| formula | space group | case | theory | result |
|---|---|---|---|---|
| LiTc3Pt2 | P-6m2 | - | DFT-r2SCAN | E_f -0.21 eV atom⁻¹ |
| ordered Cs2Sn0.5Si0.5P2 | C2 | - | r2SCAN+rVV10 | B0 19 GPa |
| SrH2 | Fm-3m | temperature: 300, carriers: holes, doping: 19 | DFT-r2SCAN | AMSET hole mobility along the second-best axis at 300 K 1257 cm² V⁻¹ s⁻¹; relative contribution of polar optical phonons to hole scattering in the pure crystal at 300 K 99 %; hole drift mobility μ computed using AMSET at a carrier density of 10¹⁹ cm⁻³ and 300 K 169 cm² V⁻¹ s⁻¹; electrical conductivity σ computed with AMSET for 10¹⁹ cm⁻³ hole doping at 300 K 271 S/cm; dimensionless figure of merit at 300 K, optimized over hole concentration, for an assumed phonon thermal conductivity 0.28; valence-band deformation potential 0.1 eV |
| vacancy-ordered double perovskite Cs2HfBr6 | Fm-3m | - | DD-r2SCANH with spin-orbit coupling | computed Eg 5.81 eV |